Simulation summary

* (2×2) phase of fcc-site O on Ir(111) at 1/4 ML coverage, C atom (in C2H5; bonded to 2 H and C, and to Ir of the surface) of reacted ZnEt2 (split into C2H5Zn (on Ir) and C2H5 (on Ir)), coverage 0.98 per nm²: r2SCAN ΔSCF on r2SCAN+rVV10 geometries (remark: not checked against measurements; other products may be lower) core-level C 1s binding-energy shift (relative to C bonded to 2 H, C and Zn in gaseous ZnEt2, after adding the adsorbate-free surface's work function) -1.05 eV, initial-state part of the C 1s shift (relative to C bonded to 2 H, C and Zn in gaseous ZnEt2, after adding the adsorbate-free surface's work function) 1.72 eV, final-state (screening) part of the C 1s shift (relative to C bonded to 2 H, C and Zn in gaseous ZnEt2, after adding the adsorbate-free surface's work function) -2.77 eV
* the asymmetric 43.2° grain boundary (5 -8 4)/(-10 -2 1) (Σ35) in fcc Al: DFT-r2SCAN (remark: a lower structure may exist) distance from the center of the largest interstitial hole to the nearest nucleus 2.18 Å
* amorphous indium gallium zinc oxide with an atomic ratio of In:Ga:Zn = 4:2:3, 14 O atoms (those within 4 Å of the defect) at an O vacancy holding one H (charge -1; as H on metal; the missing O was bonded to 2 In and 1 Ga; nearest metals In at 1.9 Å, In at 2.1 Å, Ga at 2.9 Å, In at 3.1 Å and Ga at 3.2 Å): DFT-r2SCAN (remark: not checked against measurements; a learned potential made the glass; it may ionize in a larger cell; metals trap two of the electrons, and in HSE06 such forms are almost never as stable as charge +1; includes a lasting rearrangement of the glass; without the cell's charged background, about 0.2 eV higher per unit of positive charge) mean initial-state O 1s core-level shift (CLS) in binding energy vs. the same atoms without the defect -0.04 eV
* CH3C(CH2)(CH3)N on the (321) surface of molybdenum: r2SCAN+rVV10//rev-vdW-DF2 (remark: the same calculation in rev-vdW-DF2 missed its lab check) formation energy referenced to gas-phase CH4, NH3 and H2 1.11 eV
* Al-terminated γ-TiAl(110) surface with adsorbed Al(N(CH3)2)3F: RPBE//rev-vdW-DF2 (remark: the same calculation in rev-vdW-DF2 missed its lab check) E_form (ref. Al(s), CH4(g), NH3(g), HF(g), H2(g)) 4.12 eV
* the product complex of the gas-phase reaction Hf(CH3O)(MeCp)2(CH3) + B(OH)(OSiH3)2 → Hf(OB(OSiH3)2)(MeCp)2(CH3) + CH3OH, singlet; second reactant: a molecular model of boron's hydroxyl; surface modeled: silica: PW6B95-D3(BJ)//ωB97X-D3(BJ) (remark: not checked against measurements) 298 K enthalpy referenced to the isolated reactants -57.2 kJ/mol
* aqueous cleavage of the Si-O bond of SiF2-O in the ring SiF2O(SiH2O)4 (a cluster model of SiO2) by water (helped by H3PO4), 3 further explicit waters, etchant at 1 mol/L, associative path: PBE0-D3(BJ)/SMD//B3LYP-D4 (remark: this method missed its lab check) effective activation Gibbs energy at 25 °C (maximum rise above the lowest preceding minimum, reactants included) 57.6 kJ/mol, log10(k_Eyring/s⁻¹) per bond at 25 °C with 1 mol/L etchant 2.7
* RP-phase Sr4Ti3O10 co-doped with 1 Al and 1 Nb at the Ti site per 2 f.u., lowest arrangement found, stress-free, space group Cmmm, the ideal Ruddlesden-Popper cell's axes a ≤ b: PBEsol on r2SCAN+rVV10 geometries (remark: not checked against measurements) average oxygen Born charge along a -2.92 e, mean Born charge of oxygen in the b direction -2.92 e, mean oxygen Born dynamical charge along c -2.74 e
* the gas-phase reaction AlCl2(OEt) → AlHCl2 + MeCHO: transition-state theory on ωB97M-V//PBE0-D3(BJ) (remark: not checked against measurements; the saddle lies below the separated products) log10 of the high-pressure-limit rate constant in s⁻¹ at 200 °C -3.2, log10 of the high-pressure-limit rate constant in s⁻¹ at 300 °C -0.3, log10 of the high-pressure-limit rate constant in s⁻¹ at 400 °C 1.7
* second reaction intermediate for cleavage of the Si–N bond in Si(OH)F2-NHSiH3 (silicon nitride cluster model) by HF2⁻ in aqueous solution, 3 further explicit waters, etchant at 1 mol/L, associative path; at this point: adduct: ωB97M-V/SMD//B3LYP-D4 WBI(Si–N_leaving) 0.44, IAO charge on the central Si atom 1.99 e, partial charge on the leaving nitrogen from intrinsic atomic orbital analysis -0.96 e
* MnP-type WP, r2SCAN structure, axes b < a < c: r2SCAN with spin–orbit coupling specific Sharvin conductance, (001) plane 0.305 ×10¹⁵ S/m², specific Sharvin conductance, (100) plane 0.496 ×10¹⁵ S/m², specific Sharvin conductance, (010) plane 0.434 ×10¹⁵ S/m², specific Sharvin conductance, (110) plane 0.457 ×10¹⁵ S/m², specific Sharvin conductance, (101) plane 0.428 ×10¹⁵ S/m², specific Sharvin conductance, (011) plane 0.422 ×10¹⁵ S/m²
* clean W(110), reaction Ta(NtBu)(NMe2)3 → Ta(NMe2)3* + NtBu* (Ta(NtBu)(NMe2)3 = (tert-butylimido)tris(dimethylamido)tantalum), 1.13 nm² cell, gas at 10 Pa: transition-state theory on rev-vdW-DF2//r2SCAN+rVV10 (remark: this method missed its lab check on sticking probabilities; crowded by its periodic images; with estimated vibrations) log10 of the site-normalized net reaction rate in s⁻¹ at 150 °C, with competing channels neglected 3.8, log10 of the site-normalized net reaction rate in s⁻¹ at 250 °C, with competing channels neglected 4.1, log10 of the site-normalized net reaction rate in s⁻¹ at 350 °C, with competing channels neglected 4.0, log10 of the site-normalized net reaction rate in s⁻¹ at 450 °C, with competing channels neglected 4.0
* H-covered Si(100)-p(2×1) with all dimers doubly occupied (one H per dimer Si), C atom (in C2H6Ga; bonded to 3 H and Ga; one of 2 alike) of the adsorbed product of the step Si-H* + GaMe3 → Si-GaMe2* + CH4, coverage 0.85 per nm²: r2SCAN+rVV10 (remark: the product may have lower forms) C–H bond length 1.09 Å, C–Ga bond length 1.96 Å, height relative to the topmost heavy atom of the surface before adsorption 3.6 Å
* CH3C(CH)CH3* dissociation to CH3C(C)CH3* + H* at the (111) surface of rhodium: r2SCAN+rVV10//rev-vdW-DF2 (remark: not checked against measurements; the slab's lower magnetic state isn't used) reaction energy for separately adsorbed reactants and products -0.55 eV
* polar orthorhombic (space group No. 29) HfO2 co-substituted with La (6.25% of cation sites) and Al (6.25% of cation sites) plus compensating O-site vacancies (3.12% of O sites), stress-free, one quasi-random Hf28La2Al2O62 cell, single domain, axis 1 the long one and 3 along the polarization as counted from fluorite: DFT-PBEsol (remark: not checked against measurements; the polar phase is strongly distorted) e33 -1.49 C/m2, e31 -1.10 C/m2, e32 -1.68 C/m2, e15 -0.17 C/m2, e24 0.72 C/m2
* rutile SnO2(110) fluorinated to a coverage of 9.3 F atoms/nm², reaction Sn(CH3)2* + 2 F* → Sn vacancy + SnF2(CH3)2(g) at a top Sn atom (originally bonded to 5 O and 1 F), 1.29 nm² cell: RPBE//r2SCAN+rVV10 (remark: not checked against measurements; a state may be metastable; sensitive to the slab's thickness) energy required for desorption of the etch product 0.97 eV